Ca2MgTe2S (space group Immm); r²SCAN (remark: doubtful: the cell and its end members may not have kept one structure); E_mix (ref. Ca₂MgS₃ and Ca₂MgTe₃, both Immm) 43.66 meV/atom